With r2SCAN on r2SCAN+rVV10 geometries, we obtain for the adsorbed product of the step Si-H* + MgCp2 → Si-Mg(C5H5)* + CpH on Si(100)-(2×1) with the dangling bond of every dimer atom saturated by one H (surface coverage 0.85 nm⁻²) (remark: the product may have lower forms) a change in vacuum level on adsorption (after minus before) of -0.30 eV.
With r2SCAN on r2SCAN+rVV10 geometries, we obtain for intact adsorbed BMe3 on hydroxylated α-Al₂O₃(0001) termination with 15.3 μ-OH/nm² (surface coverage 0.73 nm⁻²) a change in vacuum level on adsorption (after minus before) of 0.61 eV.
With r2SCAN on r2SCAN+rVV10 geometries, we obtain for the adsorbed product of the step O-MoCl4* + H2O → O-MoCl3(OH)* + HCl (earlier: MoCl5 binds at O-H and loses Cl as HCl) on hydroxylated α-cristobalite SiO₂(101) (single silanols, 4.9 OH/nm²) (surface coverage 0.61 nm⁻²) (remark: the product may have lower forms) a change in vacuum level on adsorption (after minus before) of 0.23 eV.
Calculations on intact adsorbed SiH3(NiPr2) on clean amorphous InGaZnO₄ surface (surface coverage 0.86 nm⁻²) with r2SCAN on r2SCAN+rVV10 geometries (remark: one small patch, and a learned potential made the glass; partly dissociated, with a bond stretched by over 18%; at best metastable, as a reacted form is lower; a bond of the surface opens) yield a change in vacuum level on adsorption (after minus before) of -1.47 eV.
With r2SCAN on r2SCAN+rVV10 geometries, we obtain for intact adsorbed HfCl4 on amorphous HfO₂ surface at a coverage of 6.7 OH per nm² (surface coverage 0.84 nm⁻²) (remark: one small patch, and a learned potential made the glass) a change in vacuum level on adsorption (after minus before) of 1.40 eV.
Calculations on intact adsorbed MoO2Cl2 on Si0.5Ge0.5(100), with OH on each dimer's Si and H on its Ge, on alternate sides of the row (coverage 0.82 per nm²) with r2SCAN on r2SCAN+rVV10 geometries (remark: one random arrangement of the alloy; at best metastable, as a reacted form is lower) yield a change in vacuum level on adsorption (after minus before) of 0.59 eV.
Calculations on the adsorbed product of the step O-H* + SiMe3(NMe2) → O-SiMe3* + HNMe2 on β-Si₃N₄(0001) termination carrying 6.0 OH + 6.0 NH per nm² (surface coverage 0.67 nm⁻²) with r2SCAN on r2SCAN+rVV10 geometries (remark: the surface is metastable, as it has a lower form; the product may have lower forms) yield a change in vacuum level on adsorption (after minus before) of -0.45 eV.
With r2SCAN on r2SCAN+rVV10 geometries, we obtain for intact adsorbed HCOOH on pristine (101) facet of anatase TiO₂ (surface coverage 0.86 nm⁻²) a change in vacuum level on adsorption (after minus before) of -0.45 eV.